formula	space group	case	method	calculated Eg [eV]
BaSrOsRhO6	R3	-	OFR2	0.0
orthorhombic Ti4NiAl7	#71	(001)-oriented surface, t_film = 6.0 Å	HSEsol	0.0